compound; space group; functional; result
pyrochlore Yb2V2O7; -; r2SCAN+U; "site-resolved magnetic moment (Yb) 0.88 μ_B; site-resolved magnetic moment (V) -0.82 μ_B"
VWMnCo9; R3m, #160; r2SCAN; "site-resolved magnetic moment (V) -1.51 μ_B; site-resolved magnetic moment (W) -0.37 μ_B; site-resolved magnetic moment (Mn) 3.47 μ_B"
NaCeTiO4; P4/nmm, #129; r2SCAN+U; site-resolved magnetic moment (Ce) 0.93 μ_B
HfCrAl6; P4/mmm; r2SCAN; "site-resolved magnetic moment (Hf) 0.05 μ_B; site-resolved magnetic moment (Cr) 3.07 μ_B"